Compound & System & Functional & Remark & Result \\
\hline
Sb adatom on a free-standing 1T-HfS2 monolayer containing a single top-layer S vacancy & as adsorbed, bottom-side approach & r2SCAN+rVV10 & the spin state depends on the k-mesh & Hirshfeld magnetic moment of Sb 0.83 μB; M_tot 1 μB \\
non-crystalline In–Ga–Zn oxide with [In]:[Ga]:[Zn] = 2:1:2 & O atom (bonded to 2 In and 2 Zn at 2.00 to 2.23 Å), melt-quench model no. 4, without defects & r2SCAN with semicore states & such values missed their lab check; a learned potential made the glass & ¹⁷O quadrupole coupling constant (C_Q) 4.44 MHz \\
uncharged aqueous species [CrO2(O2)(H2O)] & roughly trigonal bipyramidal, singlet, ligand bound by 2 O; ligand, in any protonation state: peroxide & B3LYP-D4/C-PCM with no outer waters & - & O–H bond length for the most positively charged H 0.976 angstrom; ZPE 101.4 kJ mol⁻¹; number of atoms directly bonded to the chromium atom 5 \\
cell of 16 MgO formula units in the NaCl structure with 4 Be substituting for Mg & one quasi-random cell, (001) film at +1% biaxial strain, space group P1, pseudocubic axes a ≤ b, single domain at 0 K and fixed strain & r2SCAN+rVV10 with PBEsol's Born charges and ε∞ & this method missed its lab check; r2SCAN+rVV10 misses the rise in permittivity seen in real (Be,Mg)O films & smallest principal static dielectric constant ε_s,min 8.78; middle eigenvalue of the static dielectric tensor 9.49; largest principal component of the total (electronic + ionic) static dielectric tensor 11.1 \\
diamond (C) & Na interstitial defect, in the lowest-energy configuration along its migration path & r2SCAN & this method missed its lab check & one third of the trace of the isotropic elastic dipole tensor, Tr(P)/3, in the +1 charge state with the Fermi energy at the valence-band edge (positive if the defect expands the lattice) 39.7 eV \\
Mo(110), with half a layer of O in threefold hollows (2×1) & C atom (bonded to 3 H and Si; one of 2 alike) of intact adsorbed SiMe2(NMe2)2, coverage 0.89 per nm² & PBEsol ΔSCF on r2SCAN+rVV10 geometries & its lab check passed, but had no case like this; the hole is probably overscreened in this small cell & C 1s binding energy (referenced to the Fermi level, calibrated to one measured line) 284.01 eV \\
OH-terminated α-quartz SiO2(0001) with 9.7 geminal OH groups per nm² & ordered monolayer of the silanetriol C6H8O3Si (O-H* + R-Si(OH)3 → O-Si(OH)2R* + H2O, R = phenyl), packing density 3.25 molecules/nm², 2 per supercell & rev-vdW-DF2 & this kind of calculation missed its lab check; such tilts were far too large; the silanes aren't cross-linked & mean θ_tilt (tail axis to surface normal) 33.5 ° \\
gaseous Ta(OMe)2 & name: dimethoxotantalum & ωB97M-V without VV10//ωB97X-D3(BJ) & a ground state's spin is unsure & dipole moment 0.04 D \\
the Σ29 (730)[001] symmetric tilt grain boundary in bcc Nb & - & LAK + Landauer transport & the same calculation in r2SCAN missed its lab check; may depend on the cell's size & resistance-area product 0.659 fΩ m²; mean electron reflectance 55.4 %; conductance per area from the Landauer formula 0.8407 ×10¹⁵ S/m² \\
H_O (one H on an O site) in amorphous In-Ga-Zn oxide with In:Ga:Zn = 2:1:1 & total charge +1, r(H–In)₁ = 1.81 Å, r(H–In)₂ = 1.94 Å, r(H···O) = 2.61 Å to the nearest O & r2SCAN & a learned potential made the glass; this method's wavenumbers just missed their lab check & top harmonic frequency among the H vibrations 1623 cm-1; H Bader charge -0.44 e \\
aqueous-phase oxidation of Ge(GeH3)2(OH)-SiH3 (a model cluster for SiGe) with H2O2 at the Ge-Si bond & 1 M etchant, +3 explicit H2O, multi-step oxidation & B3LYP-D4/C-PCM & this method missed its lab check; ωB97M-V's barriers for Ge and SiGe are far above those from measured etch rates & ΔG at 25 °C from the lower to the upper of the two points defining the ωB97M-V barrier 80.2 kJ mol⁻¹ \\
otherwise bromine-covered silicon (001)-(2×1) surface & reaction SiH2Cl2(g) → SiHCl2* + H* (dissociative adsorption) at the two atoms of one dimer (bare Si and bare Si), cell cross-section 2.36 nm² parallel to the surface & transition-state theory on HSE06-D3(BJ)//r2SCAN+rVV10 with a CCSD(T) cluster correction & r2SCAN+rVV10 missed its lab check on barriers & log10 k (s⁻¹) for barrier crossing from the adsorbed state, 800 °C 9.8; log10 k (s⁻¹) for barrier crossing from the adsorbed state, 1000 °C 10.2 \\